Simulation summary

ordered Zr0.5Ti0.5Co2 [F-43m], H interstitial defect / r2SCAN / binding energy of one added H atom -0.15 eV / volume that one added H atom takes up 2.8 Å³ / change of the cell's net moment with one H atom added 0.30 μB / net moment lost on adding one H atom -0.30 μB
Pt4Zn3Ge4 [R-3m], H interstitial defect / r2SCAN (remark: in a cell of 33 atoms) / binding energy of one added H atom -0.61 eV / volume that one added H atom takes up 4.1 Å³
Fe10GaB3 [Fm-3m], H interstitial defect / r2SCAN / binding energy of one added H atom -0.15 eV / volume that one added H atom takes up 2.5 Å³ / change of the cell's net moment with one H atom added 0.52 μB / net moment lost on adding one H atom -0.52 μB
zircon (ZrSiO4), H interstitial defect / r2SCAN / binding energy of one added H atom -3.15 eV / volume that one added H atom takes up 5.6 Å³ / change of the cell's net moment with one H atom added 1 μB
hexagonal Laves phase MgCo2, H interstitial defect / r2SCAN (remark: in a cell of 12 atoms) / binding energy of one added H atom -0.06 eV / volume that one added H atom takes up 4.6 Å³
dinickel phosphide (Ni2P) [Fm-3m], H interstitial defect / r2SCAN / binding energy of one added H atom -1.23 eV / volume that one added H atom takes up 2.7 Å³ / change of the cell's net moment with one H atom added 0.00 μB
NiPd2Pt2 [I4/mmm], H interstitial defect / r2SCAN / binding energy of one added H atom 0.06 eV / volume that one added H atom takes up 3.6 Å³ / change of the cell's net moment with one H atom added -0.53 μB / net moment lost on adding one H atom 0.53 μB
Ta4CN3 [P-6m2], interstitial H / r2SCAN / binding energy of one added H atom 0.13 eV / volume that one added H atom takes up 2.5 Å³ / change of the cell's net moment with one H atom added -0.94 μB